Calculated properties

Compound & Symmetry & System & Theory & Remark & Result \\
\hline
a-SiO2 (4.1 OH/nm²) & - & reaction O-H* + MoCl5 → O-MoCl4* + HCl at a full inhibitor layer of trimethoxy(phenyl)silane (bound by SiPh(OMe)3 + H* → SiC8H11O2* + CH4O; 2.1 per nm²), less one molecule per cell,, 1.45 nm² cell, gas at 10 Pa & transition-state theory on HSE06-D3(BJ)//r²SCAN+rVV10 & not checked against measurements; one patch of a glass that a learned potential made; the reference layer relaxed to a lower form; the slab has a lower form; with estimated vibrations & log10(r_net / s⁻¹) per site at 250 °C, competing reactions neglected -0.2; log10(r_net / s⁻¹) per site at 400 °C, competing reactions neglected -0.2; log10(r_net / s⁻¹) per site at 550 °C, competing reactions neglected -0.3 \\
Si(100)-(2×1):H with one H bonded to each Si of every dimer & - & band of the skeletal bend at Si bonded to C, two O and Si (mixed with the skeletal bend at Si bonded to four Si; the higher in wavenumber of 2 such; one mode per cell) at the reacting site after the step Si-H* + Si(nPr)(OMe)3 → Si-Si(nPr)(OMe)2* + MeOH, 1.2 nm² cell & DFT (PBEsol) & not checked against measurements; the product may have lower forms & IR intensity per cell from the dynamic dipole normal to the surface 1.5 km/mol \\
a Ga dangling bond (backed by two As and one O) with added H near the interface of Al2O3 on cation-terminated In0.5Ga0.5As(001) & - & 0.3 Å into the In0.5Ga0.5As from interface 2, the lower cation-terminated (001) face of In0.5Ga0.5As against Al2O3 & HSE06 hybrid DFT & one site in one model; a lower structure may be missing; not checked against measurements & energy required to remove the H atom to a free neutral atom at fixed defect charge 0 2.99 eV; H BE w.r.t. isolated atom (Fermi level at In0.5Ga0.5As VB maximum, positive = bound) 1.82 eV; binding energy relative to an isolated H atom with the Fermi level at midgap of In0.5Ga0.5As (positive = bound) 2.08 eV; energy released on binding a free H atom with the Fermi level at the bottom of the In0.5Ga0.5As conduction band 2.34 eV \\
IrAl & Pm-3m & free-standing 1.12 nm thick (111) film, 13 atomic layers, both faces Al-terminated & r2SCAN meta-GGA & - & relaxed interlayer distance between layers 1 and 2 from the top 0.864 Å; relaxed interlayer distance between layers 2 and 3 from the top 0.631 Å; relaxed interlayer distance between layers 3 and 4 from the top 1.097 Å \\
reaction Mo((CH3)3CN)2(N(CH3)2)* → Mo((CH3)3CN)(N(CH3)2)* + (CH3)3CN* on Mo(111) & - & - & RPBE//rev-vdW-DF2 & this method puts whole depositions too far uphill & ΔrE for separately adsorbed species -0.41 eV \\
[Co(C2H8N2)(H2O)4]²⁺ dissolved in water & - & octahedral, quartet, ligand bound by 2 amine N; ligand, in any protonation state: ethylenediamine & B3LYP-D4/C-PCM with no outer waters & - & oxygen–hydrogen bond length for the most positive hydrogen 0.971 Å; zero point energy EZP 557.2 kJ/mol; number of atoms directly bonded to the cobalt atom 6 \\
gas-phase dissociative ionization e⁻ + AlH2Ph → AlHPh⁺ + H + 2 e⁻ & - & - & r²SCAN-D4//ωB97X-D3(BJ) & not checked against measurements & reaction threshold energy from thermochemistry at 0 K 10.04 eV \\
cluster of 5 W atoms on pristine, unpassivated wurtzite ZnO(10-10) & - & unreacted with the surface & DFT (PBEsol) & the same calculation in r2SCAN+rVV10 missed its lab check; a larger cell may hold a lower, longer shape; rests on an intact structure that is metastable against reacting with the surface; the flat form isn't level & energy of the heaped or upright form less the flat-lying form -1.46 eV \\
aqueous species Cr(SO4)(H2O)5⁺ & - & octahedral, quartet, ligand bound by 1 sulfuryl O; ligand, in any protonation state: sulfate & B3LYP-D4/C-PCM with 12 explicit outer waters & a structure keeps a stray imaginary mode & mean bond length from Cr to the ligand's sulfuryl O 1.972 Å; mean Cr–O(water) bond distance 1.999 Å; number of hydrogen bonds donated to outer-sphere water molecules 8; number of solute–outer water hydrogen bonds with the solute as acceptor 4 \\
gas-phase dissociation Si(iPr)F2 → SiF2 + iPr & - & - & r²SCAN-D4//ωB97X-D3(BJ) & not checked against measurements & dissociation energy at 0 K 1.57 eV \\
S-substitutional Hf in freestanding ML 2H-WS2 & - & - & HSE06 hybrid DFT & the carrier is lower when delocalised; such values missed their lab check & ε(-/0) − Ev 2.74 eV; Ec − ε(-/0) -0.38 eV; position of the 0/-1 defect transition level relative to E_vac -3.37 eV \\
a-HfO2/a-InGa3Zn2O8 stack & - & Hf atom (bonded to 6 O at 2.03 to 2.25 Å; 1.1 Å into the amorphous HfO2 from the interface) in a stack & r²SCAN ΔSCF on HSE06 geometries & atoms' shifts narrowly missed their lab check; one small model of the interface; the frozen core made Hf's shifts 21% too large in test molecules & core-level shift (CLS) of Hf 4f from its mean binding energy at interior sites of the amorphous HfO2 0.19 eV \\
an isolated pair of neutral N and Ba atoms & - & lowest electronic state found, head-on collision, by centre-of-mass energy & scalar-relativistic CCSD(T) & not checked against measurements; less sure, as one determinant describes the pair poorly & minimum interatomic separation R_min in a collision at 3000 eV 0.2964 Å \\
wurtzite-type GaN with antimony substituted on 4.17% of the cation sites & - & stress-free, one quasi-random Ga46Sb2N48 cell, uniform polarization reversal through the layered hexagonal structure & r²SCAN+rVV10 & not checked against measurements & energy of the switched state relative to the initial state, with the dopant sites unchanged 0.0 meV per formula unit; ½ΔP on switching, c-axis component 128.8 μC cm⁻² \\
amorphous In-Zn oxide (In:Zn = 1:2) & - & O atom (bonded to 1 In and 3 Zn at 1.96 to 2.21 Å), defect-free, quenched sample 1 & HSE06 on r²SCAN geometries & such values missed their lab check; a learned potential made the glass & C_Q(¹⁷O) 4.74 MHz \\
gaseous Ir(CO) & - & name: carbonyliridium & ωB97M-V//ωB97X-D3(BJ) & not checked against measurements & vertical ionization energy 8.54 eV; adiabatic ionisation potential (AIP) 8.41 eV \\
Mo5Si3 & I4/mcm & randomly placed Si vacancies, 6.2 per 100 lattice sites, or 17% of the Si sites & DFT (PBEsol) & - & atomic RMSD from ideal lattice sites 0.08 Å; largest principal strain against the perfect crystal at equal volume (in any cell, uncertain by up to 2 points) 0.9 % \\
gaseous Ru(allyl)Cl(CO)3 & - & name: (allyl)tricarbonylchlororuthenium & ωB97M-V//ωB97X-D3(BJ) & - & square root of the mean-square radius of the rearranged anion's excess-electron orbital 2.0 Å \\
beta-Si3N4 & P63/m & Si on N's site next to interstitial H, charge -1, spin 1/2, on the N site with 3 Si at a mean 1.74 Å, about C1 symmetry, nucleus: N with 3 Si at 1.71 to 1.77 Å, 3.26 Å from the atom with the most spin & r²SCAN on HSE06 geometries & this charge is never the stable one; in a test radical the isotropic part was over 25% off the all-electron value & a_iso(¹⁴N) 15.4 MHz; ¹⁴N anisotropic hyperfine constant b (A∥ = a + 2b) 1.27 MHz \\
reactant complex of the gas-phase reaction CoCp(CO) + Si(OH)(NH2)3 → CoH(OSi(NH2)3)Cp(CO) & - & triplet; second reactant: a molecular model of a silanol on nitride; surface modeled: silicon nitride & ωB97X-D3(BJ) & - & entropy with respect to the infinitely separated reactants (298 K, 1 bar) -174.4 J/(mol K); bond length d_Co–N of the additional bond between the two reacting species 2.18 Å; Mayer bond order (MBO) of the additional Co–N bond linking the reactants 0.34; Hirshfeld charge of the first reactant fragment -0.15 e; integrated spin density on the atoms of reactant 1 1.95 \\
bare amorphous InGaZnO4 & - & surface O atom (bonded to Ga and In, and to Zn of the adsorbate; 1.0 Å below the adsorbate-free surface's top heavy atom; one of 2 alike) beside reacted ZnEt2 (split into C2H5Zn (on O) and C2H5 (on In)), coverage 0.86 per nm² & r²SCAN+rVV10 & one small patch, and a learned potential made the glass; other products may be lower & bonded O–Ga distance 1.79 Å; bonded O–In distance 2.10 Å; surface–adsorbate O–Zn bond length 2.00 Å \\
homogeneous gas reaction in which WCl6 and SiH(CH3)3 swap ligands to yield WHCl5 and SiCl(CH3)3 & - & - & ωB97X-D3(BJ) & - & entropy of activation at 298 K and 1 bar (singlet pathway, from separated reactants) -164.4 J/(mol K); ZPE contribution to ΔH‡ relative to the separated reactants on the singlet surface 5.0 kJ/mol \\
dissociation of adsorbed AlClF into adsorbed AlF and Cl on the Al/Rh-terminated RhAl(110) surface & - & - & RPBE//rev-vdW-DF2 & - & energy barrier for the surface reaction from the adsorbed initial state 0.34 eV \\
gaseous Ni(OH)(Me-amd) & - & name: (N,N'-dimethylacetamidinato)(hydroxo)nickel & r²SCAN-D4//ωB97X-D3(BJ) & not checked against measurements & vertical ionization energy 7.43 eV \\
monoclinic hafnium(IV) oxide & - & chromium interstitial defect (Cr_i), in the lowest form on its migration path & HSE06 hybrid DFT & a rival form or path lies close; the supercell may bias an open shell's anisotropy; not checked against measurements & minimum eigenvalue of the elastic dipole tensor P(q = +3), electron chemical potential at the VBM (positive for a defect that expands the host) -6.3 eV; middle of the three eigenvalues of the elastic dipole P, charge state q = +3, Fermi level pinned at the VBM, P > 0 for expansion 14.1 eV; largest principal value of the elastic dipole tensor in charge state +3 with the Fermi level at the VBM (positive for lattice expansion) 22.0 eV \\
perovskite SrTiO3:Ce (1 Ce_Ti per 8 f.u.) & - & stress-free, space group R3, pseudocubic axes a ≤ b ≤ c, single domain at 0 K and fixed strain & r²SCAN+rVV10 with PBEsol's Born charges and ε∞ & this method missed its lab check; the cell is polar, so this may be a frozen ferroelectric's response; omits the quantum motion that keeps real SrTiO3 non-polar & effective dielectric constant along the c axis over a ±1 MV/cm field range 55.3; change in c-axis polarization on applying 1 MV/cm along c with the stiffer polarity 3.88 μC cm⁻²; electrostatic energy density stored under a c-axis field of 1 MV/cm in the stiffer sense 1.87 J/cm³; ΔPc at 1 MV/cm (E ∥ c, softer sense) 5.74 μC cm⁻²; dielectric energy storage density at 1 MV/cm along the more polarizable of the +c and −c directions 3.11 J/cm³ \\
surface reaction SiF2N(CH3)2_ads → N(CH3)2_ads + SiF2_ads at the Ni/Si-terminated (111) surface of NiSi & - & - & harmonic transition-state theory on r²SCAN+rVV10//rev-vdW-DF2 & the same calculation in rev-vdW-DF2 missed its lab check on barriers & decadic logarithm of the forward rate coefficient in s⁻¹ at 200 °C 4.2; decadic logarithm of the forward rate coefficient in s⁻¹ at 300 °C 5.8; decadic logarithm of the forward rate coefficient in s⁻¹ at 400 °C 6.9; log₁₀(k_−1/s⁻¹), reverse step, per site with θ = 1 for each reacting adsorbate, T = 300 °C 6.2 \\
SiH3Cl(a) → SiH2Cl(a) + H(a) on the Si-terminated (111) face of NiSi2 & - & - & harmonic transition-state theory on optB88-vdW//rev-vdW-DF2 & the same calculation in rev-vdW-DF2 missed its lab check on barriers & decadic logarithm of the forward rate coefficient in s⁻¹ at 200 °C 6.3; decadic logarithm of the forward rate coefficient in s⁻¹ at 300 °C 7.2; decadic logarithm of the forward rate coefficient in s⁻¹ at 400 °C 7.9; log₁₀(k_−1/s⁻¹), reverse step, per site with θ = 1 for each reacting adsorbate, T = 300 °C 1.7; log₁₀ of the surface reaction probability per collision from the gas phase at 300 °C -4.9 \\
ordered Hf0.5Zr0.5O2 & P21 & tungsten-on-zirconium substitution (W_Zr), an ordered alloy & HSE06 hybrid DFT & spin-orbit coupling matters here, and is left out; less sure for a partly filled d or f shell; the host's gap may be too narrow & ε(+/2+) − Ev 3.06 eV; Ec − ε(+/2+) 2.69 eV; ε(0/+) − Ev 3.44 eV; Ec − ε(0/+) 2.31 eV; ε(-/0) − Ev 4.74 eV; Ec − ε(-/0) 1.00 eV \\
NiZnSb & F-43m & - & r²SCAN + spin-orbit coupling & not checked against measurements & EPC constant λ 0.323; transport electron-phonon coupling constant λtr 0.316; Allen-Dynes logarithmic average phonon frequency 14.3 meV \\
interstitial H near the interface of SiO2 on the polar faces of 4H-SiC (model 3) & - & 5.0 Å into the 4H-SiC from interface 1, the Si face, (0001), of 4H-SiC against SiO2, bonded to 1 C + 1 Si at charge +1, bonded to 4 Si at charge -1, Fermi level at the VBM of 4H-SiC, against H2 molecules & r2SCAN meta-GGA & one site in one model; its depth differs with its charge; not checked against measurements & E_f (q = -1) 3.78 eV \\
carborundum & P63mc & (3,1) single Shockley-type stacking fault on (0001), 4H polytype, Zhdanov numbers counted towards the Si face, under 2% tensile biaxial strain in the plane, repeated every 50 Å & HSE06 on r²SCAN geometries & not checked against measurements & calculated Eg without the fault 3.056 eV \\